Computed values

| formula | space group | system | theory | remark | result |
|---|---|---|---|---|---|
| AlN (0001) face with adsorbed fluorine (F/top-layer Al atomic ratio = 0.75) | - | C atom (bonded to H and 2 C; C-C 1.41 Å; one of 4 alike) of intact adsorbed aniline, surface coverage 1.00 nm⁻² | r2SCAN+rVV10 | the slab has an unscreened polarization field; a bond of the surface opens | internuclear distance of the carbon-hydrogen bond 1.09 angstrom; height z (z = 0 at the top heavy atom of the adsorbate-free surface) 0.6 angstrom |
| monoclinic ZrO<sub>2</sub> | P2<sub>1</sub>/c, monoclinic | Ga–N complex (GaZr–NO), charge -1, spin 1/2, on the O site with 3 Zr at a mean 2.09 Å, about C1 symmetry, nucleus: N with 1 Ga at 1.98 Å and 2 Zr at 2.20 to 2.21 Å, part of the defect and with the most spin | r2SCAN on HSE06 geometries | this charge is never the stable one | e²Qq/h (¹⁴N) 5.67 MHz; Voronoi atomic spin population ρ 0.880 electrons |
| interstitial hydrogen in amorphous InGaZnO<sub>4</sub> | - | sample #7 (168 atoms), Fermi level at the CBM, relative to ½H<sub>2</sub> | DFT-r2SCAN | a learned potential made the glass; the activation energy is too high, to judge by measurements | formation energy of the most stable site plus percolation barrier for migration, charge +1 -0.18 eV |
| TiC | Fm-3m | S trapped at a vacancy of C | DFT-r2SCAN | not checked against measurements; the lowest interstitial has a host atom off its site, which may take a high barrier to reach; in the undisturbed crystal it would dissolve less, bind to vacancies much more strongly and perhaps move faster | log10 of the vacancy-to-host-atom ratio at which half of the sulfur is trapped at 100 °C -55.7; log10 of the vacancy-to-host-atom ratio at which half of the sulfur is trapped at 400 °C -30.3; log10 of the vacancy-to-host-atom ratio at which half of the sulfur is trapped at 800 °C -18.5 |
| extra Rh atom in methyl-doped organosilicate glass (SiCOH) at one CH3 to three Si | - | total cell charge 0, mean over cells of the lowest-energy site | PBEsol on r2SCAN geometries | not checked against measurements; the glass is a bond-switching model | solution energy with respect to elemental bulk Rh 3.64 eV; incorporation energy relative to an isolated Rh atom -3.03 eV |
| GaP | F-43m, cubic | Si on Ga's site at the P core of the Lomer edge dislocation, Burgers vector 1/2⟨110⟩, line along ⟨110⟩, glide plane (001), core structure: 5/7 ring, one defect per 15.4 Å of line | DFT-r2SCAN | the crystal between the cell's cores is strongly sheared | nearest-neighbor distance of Si in bulk, q = +1 2.29 angstrom; Löwdin charge of Si in the bulk, charge state +1 0.47 e |
| Si0.5Ge0.5(100)-(2×1), with one H on each dimer atom | - | etch step (*Ge)(*Si)SiH2 → the surface without it + SiH2(g) (SiH2 leaving; once the site has reacted with 1 H2), at the Si that starts bonded to H at 1.49, H at 1.49, Si at 2.35 and Ge at 2.39 Å, whose 2.39 Å bond breaks, whose 2.35 Å bond breaks, 1.22 nm² cell | r2SCAN+rVV10 | this method missed its lab check on barriers; no saddle was found; one random arrangement of the alloy | activation energy barrier 4.79 eV |
| intermediate of the gas-phase ligand exchange Ti(N(CH3)2)4 + SiH2Cl2 → TiH(N(CH3)2)3 + SiHCl2N(CH3)2 | - | 2S+1 = 1, both reactant-side and product-side bonds present | r2SCAN-D4//ωB97X-D3(BJ) | not checked against measurements | relative enthalpy at 298 K (vs. separated reactants) -10.9 kJ/mol |
| an isolated pair of neutral Lu and Re atoms | - | lowest electronic state found, relative to the separate atoms | scalar-relativistic Hartree-Fock | not checked against measurements | pair interaction energy at an interatomic distance of 0.4 Å 10119.0 eV; pair interaction energy at an interatomic distance of 0.45 Å 7056.9 eV; pair interaction energy at an interatomic distance of 0.5 Å 4963.4 eV; pair interaction energy at an interatomic distance of 0.6 Å 2520.9 eV; pair interaction energy at an interatomic distance of 0.7 Å 1348.5 eV; pair interaction energy at an interatomic distance of 0.8 Å 760.2 eV |
| amorphous HfO<sub>2</sub> on an amorphous InGa<sub>3</sub>Zn<sub>2</sub>O<sub>8</sub> substrate | - | O atom (bonded to 1 H at 0.96 Å, 1 Ga at 1.85 Å and 1 In at 2.34 Å; bonded to the added H; 3.4 Å into the amorphous InGa3Zn2O8 from the interface) at C on O's site with added H (charge +7; 2.9 Å into the amorphous InGa3Zn2O8 from the interface) in a stack | DFT-HSE06 | one small model of the interface; includes a wider rearrangement of the stack; an unsure alignment; atoms move off their sites | oxygen partial atomic charge (IAO scheme, ground state) -0.72 e |
| amorphous In-Zn oxide (In:Zn = 2:1) | - | O atom (bonded to 4 In; 2.94 Å from the defect) at an O vacancy (charge 0; the missing O was bonded to 3 In; nearest metals In at 1.6 Å, In at 2.0 Å, In at 2.4 Å, Zn at 3.1 Å and In at 3.5 Å) | HSE06 on r2SCAN geometries | such values missed their lab check; a learned potential made the glass | ¹⁷O QCC (C_Q) 2.33 MHz |
| amorphous In-Ga mixed oxide with a molar In-to-Ga ratio of 1:5 | - | H atom (neighbours Ga at 1.52 Å (which has 3 O); nearest O at 2.38 and 2.65 Å; H at 2.13 Å) at an O vacancy holding two H (charge 0; as two H on metals; the missing O was bonded to 3 Ga; nearest metals Ga at 1.9 Å, Ga at 1.9 Å, Ga at 2.1 Å, Ga at 3.1 Å and Ga at 3.6 Å) | HSE06 on r2SCAN geometries | such values missed their lab check, which had only other elements; a learned potential made the glass | ²H quadrupolar coupling constant (C_Q) 0.088 MHz; quadrupolar asymmetry parameter η<sub>Q</sub> 0.11 |
| adsorbate-free β-Ga<sub>2</sub>O<sub>3</sub>(010) surface | - | band of the rock of CH3 bonded to N (the 3rd highest in wavenumber of 3 such; 2 modes per cell) at the reacting site after the step SiMe3(NMe2) → SiMe3* + NMe2*, slab model with a cell area of 1.4 nm² | DFT-PBEsol | not checked against measurements; the product may have lower forms | out-of-plane IR intensity per cell 0.1 km/mol |
| gaseous PH(NEtMe)2 | - | name: bis(ethylmethylamino)phosphine | PBE0-D3(BJ)//ωB97X-D3(BJ) | not checked against measurements | ionisation energy (vertical) 7.64 eV; AIE 7.02 eV |
| clean Ru(0001) | - | surface Ru atom (bonded to 9 Ru, and to Br of the adsorbate; level with the adsorbate-free surface's top heavy atom; one of 3 alike) beside intact adsorbed SiBr4, surface coverage 0.99 nm⁻² | RPBE ΔSCF on r2SCAN+rVV10 geometries | its lab check passed, but had no case like this; at best metastable, as a reacted form is lower | BE(Ru 3d5/2) relative to the Fermi edge with single-line experimental calibration 279.70 eV; ΔE<sub>B</sub>(Ru 3d5/2) relative to the substrate line -0.29 eV |
| rock-salt CaO with 8 Ba for Ca in 16 formula units | - | one quasi-random cell, stress-free, space group P1 | HSE06 on r2SCAN+rVV10 geometries | not checked against measurements | computed band gap E<sub>g</sub> 3.91 eV |
| amorphous indium gallium zinc oxide with an atomic ratio of In:Ga:Zn = 4:1:1 | - | O atom (neighbours Ga at 1.96 Å (which has 5 O), In at 2.19 Å (6 O), In at 2.19 Å (5 O), In at 2.32 Å (7 O); 3.99 Å from the defect) at an O vacancy with one H 2.6 Å away (charge -1; as H on metal; the missing O was bonded to 3 In and 1 Zn; the metals nearest to the vacant site are Ga at 1.7 Å, In at 1.7 Å, In at 2.5 Å, In at 2.9 Å and Zn at 3.2 Å) | DFT-r2SCAN | not checked against measurements; a learned potential made the glass; metals trap two of the electrons, and in HSE06 such forms are almost never as stable as charge +1; without the cell's charged background, about 0.2 eV higher per unit of positive charge; with the core hole its sign may differ | O 1s binding energy shift in the initial-state approximation, relative to the O mean in the pristine film -0.42 eV; ΔE<sub>B</sub>(O 1s, initial state) with respect to the same site in the defect-free cell -0.53 eV |
| elementary step Ni(CO)<sub>4</sub>* ⟶ Ni(CO)<sub>3</sub>* + CO* on NiSi<sub>2</sub>(111) (Si termination) precovered with 5.2 CH<sub>3</sub>/nm² | - | periodic surface cell of 1.15 square nanometres | harmonic transition-state theory on RPBE//rev-vdW-DF2 | may be too fast, as any rise to the separated fragments isn't counted; the reactant is unbound in this method, so this means little | log10(k<sub>f</sub>/s⁻¹) at 200 °C -5.2; log10(k<sub>f</sub>/s⁻¹) at 300 °C -2.5; log10(k<sub>f</sub>/s⁻¹) at 400 °C -0.5 |
| abstraction HfCl<sub>4</sub>(g) + GeH<sub>3</sub>(g) → HfCl<sub>3</sub>(g) + GeH<sub>3</sub>Cl(g) | - | - | transition-state theory with Eckart tunneling on PW6B95-D3(BJ)//ωB97X-D3(BJ) | not checked against measurements; a lower saddle may exist; strong spin-orbit coupling is left out | log10(k<sub>∞</sub>/cm³ molecule⁻¹ s⁻¹) at 100 °C -22.6; log10(k<sub>∞</sub>/cm³ molecule⁻¹ s⁻¹) at 200 °C -20.6; log10(k<sub>∞</sub>/cm³ molecule⁻¹ s⁻¹) at 300 °C -19.3; log10(k<sub>∞</sub>/cm³ molecule⁻¹ s⁻¹) at 400 °C -18.3 |
| O vacancy with added N near the amorphous HfO<sub>2</sub>/amorphous In<sub>3</sub>GaZn<sub>2</sub>O<sub>8</sub> interface | - | within non-crystalline In<sub>3</sub>GaZn<sub>2</sub>O<sub>8</sub>, 2.9 Å from interface no. 1 | HISS | one site in one model; shallow levels aren't counted; the passivant doesn't stay bonded at the defect; includes a wider rearrangement of the stack; a more oxidized form may be more stable; its depth differs with its charge | equilibrium trap charge state with E<sub>F</sub> at E<sub>v</sub> of a-In<sub>3</sub>GaZn<sub>2</sub>O<sub>8</sub> 5 e |
| an O vacancy with added 2 F near the interface of monoclinic HfO2(001) on amorphous SiO2 | - | 5.9 Å into the monoclinic HfO2 from interface 1 | HISS | one site in one model; its depth differs with its charge; the same calculation in HSE06 missed its lab check | thermodynamic transition level ε(+1/0) referenced to the valence band maximum of monoclinic HfO<sub>2</sub> 2.01 eV; thermodynamic transition level ε(0/-1) referenced to the valence band maximum of monoclinic HfO<sub>2</sub> 6.38 eV; thermodynamic transition level ε(-1/-2) referenced to the valence band maximum of monoclinic HfO<sub>2</sub> 6.45 eV |
| surface reaction in which Rh(chd)* and O* give Rh* and cyclo[CH(O)CHCH<sub>2</sub>CH<sub>2</sub>CHCH]* on a Rh(100) slab | - | chd: 1,3-cyclohexadiene | optB88-vdW//rev-vdW-DF2 | this method puts whole depositions too far uphill | surface reaction energy ΔE, each adsorbate in its own cell 0.49 eV |
| aqueous Si-O scission with HF<sub>2</sub>⁻ as the etching species (Si(OH)<sub>2</sub>F-OSiH<sub>3</sub> cluster for SiO<sub>2</sub>) | - | etchant at 1 mol/L, no additional explicit waters, associative path | DLPNO-CCSD(T)/CBS//B3LYP-D4 plus ωB97M-V/SMD solvation | this method missed its lab check; with so few waters the barrier may be far off | Gibbs energy of activation at 25 °C taken as the largest increase from the reactants or any preceding minimum 36.7 kJ/mol; per-bond log10 TST rate (rate in s⁻¹) for 1 M etchant at T = 25 °C 6.4 |
| amorphous indium gallium zinc oxide with an atomic ratio of In:Ga:Zn = 5:1:3 | - | Zn atom (bonded to 4 O; 2.99 Å from the defect) at an O vacancy holding two H (charge 0; as two H on metals; the missing O was bonded to 2 In and 2 Zn; nearest metals In at 2.1 Å, Zn at 2.3 Å, In at 2.4 Å, Zn at 2.6 Å and Zn at 3.7 Å) | DFT-r2SCAN | such values missed their lab check; a learned potential made the glass | ⁶⁷Zn quadrupolar coupling constant C_Q -23.6 MHz; quadrupolar asymmetry parameter η<sub>Q</sub> 0.54 |